DFT results

Al3 As3 Ga1 In2 P3 (Cm, no. 8)
functional: PBEsol+D3(BJ)
remark: doubtful: it includes the strain energy of another functional's geometry
energy of mixing from GaAlPAs and InAlPAs in the R3m structure: -2.602 meV/atom